First-principles data

According to PBEsol, O migration along a Σ3 [11̄0](112) symmetric tilt boundary of bcc-Mo (remark: the same calculation in r2SCAN missed its lab check) has an O_i migration barrier, [11̄0] direction of 0.98 eV and an O_i migration barrier, [111̄] direction of 1.27 eV.
At the HSE06 ΔSCF on r²SCAN geometries level, an In atom (with a share of the trapped electrons; neighbours O at 2.18, 2.22, 2.24, 2.30 and 2.63 Å; nearest metal In at 3.15 Å; 1.86 Å from the defect) at an O vacancy (charge 0; the missing O was bonded to 2 In and 1 Zn; nearest metals In at 1.7 Å, In at 1.9 Å, Zn at 2.1 Å, In at 3.4 Å and In at 3.5 Å) in amorphous 10:1:1 indium-gallium-zinc oxide (remark: not checked against measurements; a learned potential made the glass; it may ionize in a larger cell) shows an EB(In 3d) − ⟨EB(In 3d, defect-free film)⟩ of -0.28 eV.
According to r²SCAN+rVV10 on rescaled r²SCAN geometries, interstitial N in cubic iridium (Fm3̄m) (lowest-energy site, N coordinated by 4 Ir, N from NH₃ with H₂ released) (remark: the same calculation in r2SCAN missed its lab check on heats of solution) has a dissolution energy neglecting zero-point vibrations of 3.90 eV and a dissolution energy with r2SCAN zero-point correction of 3.51 eV.
At the G0W0 from r²SCAN + r²SCAN relaxation energies level, B on O's site in Si2ON2 (Cmc21) (remark: an unsure finite-size correction; the host's gap may be too narrow; not converged with the cell's size; not checked against measurements) shows a (+3/+1) thermodynamic transition level above the valence band edge of 1.36 eV.
According to LAK on r²SCAN geometries, an O atom (bonded to 1 In, 1 Ga and 1 Zn; 2.99 Å from the defect) at interstitial H (charge -1; as a hydroxyl; nearest metals Zn at 2.5 Å, Ga at 2.6 Å, In at 2.7 Å, Zn at 2.8 Å and Ga at 3.0 Å) in amorphous InGaZnO₄ with a low mass density of 5.53 g cm⁻³ (remark: such values missed their lab check; a learned potential made the glass; the structure isn't a minimum in HSE06; metals trap two of the electrons, and in HSE06 such forms are almost never as stable as charge +1; includes a lasting rearrangement of the glass) has a ¹⁷O quadrupolar coupling constant C_Q of 4.06 MHz.
According to HSE06 on r²SCAN+rVV10 geometries, a free-standing (100) film of 3 cation layers cut from body-centred tetragonal (P42/mnm) ZnO (indices based on a 5.5 × 5.5 × 3.3 Å unit cell, bare surfaces) (remark: not checked against measurements) has a γ_surf (mean of both faces) of 0.66 J m⁻², a formation energy E_f with respect to bulk wurtzite (P63mc) of 295.7 meV per cation, an energy of the crystal that it was cut from relative to the bulk wurtzite (P63mc) phase of 48.9 meV per cation and a magnitude of the vacuum potential step across the slab of 0.00 eV.
At the PBEsol level, anatase TiO2 with 2 Nd for Ti and 1 O vacancy in 12 formula units (lowest arrangement found, stress-free, space group P1, the ideal anatase cell's axes a ≤ b, single domain at 0 K and fixed strain) (remark: the same calculation in r2SCAN+rVV10 missed its lab check; the anatase cell is partly reconstructed) shows a relative permittivity εr in the a direction from the D–E chord between ±1 MV/cm of 35.3, an electric-field-induced polarisation at 1 MV/cm along the stiffer of the ±a directions of 3.02 μC/cm², an energy stored per unit volume at 1 MV/cm along a, in the less easily polarised sense of 1.50 J/cm³, a dielectric polarisation induced along a by a 1 MV cm⁻¹ field in the higher-permittivity sense of 3.05 μC/cm² and a volumetric energy density on charging to 1 MV cm⁻¹ in the dielectrically softer sense along a of 1.51 J/cm³.
According to r²SCAN on r²SCAN+rVV10 geometries, an Al atom (bonded to H and 2 C, and to O of the surface) of intact adsorbed AlHMe2 on OH- and H-passivated Si(100)-2×1 (one of each per dimer, OH lining one side of the row and H the other) (at a coverage of 0.85/nm²) has a ground-state QTAIM charge of Al of 2.30 e, a Bader atomic charge q(Al) in the core-hole final state, hole charge counted of 2.37 e and a screening electrons gained by the adsorbate with the core hole (Bader count, which overstates charge transfer) of 0.17.